First-principles data

A Sb atom occupying a Te lattice site in trigonal Cd3SSeTe [P3m1, No. 156] (1 in 4) was studied in PBEsol, where its unit-cell parameter a equals 4.298 angstrom, its lattice parameter c equals 10.80 angstrom, its doped-site bond distance d_avg, averaged over the 4 nearest neighbours equals 2.743 angstrom and its atomic volume change ΔΩ/Ω0 equals -0.462 %. Within PBEsol, rhombohedral ZnSnTe3 (11-20) [R3m, No. 160] (6.3 Å film) is found to have an electron affinity χ of 5.0 eV.